Computed values

* pristine Ir(111), surface Ir atom (bonded to 9 Ir, and to Mg of the adsorbate; level with the adsorbate-free surface's top heavy atom; one of 3 alike) beside reacted MgCp2 (split into C5H5Mg (on Ir) and C5H5 (on Ir)), coverage 0.98 per nm²: r2SCAN on r2SCAN+rVV10 geometries (remark: other products may be lower) Bader charge of Ir (ground state) -0.28 e, Bader charge of Ir (with the core hole, counting its charge) -0.41 e